DFT results

hexagonal Mg2Hg (space group P6222, #180), (22-43) face by DFT (r2SCAN) -> γ_surf 0.65 J/m^2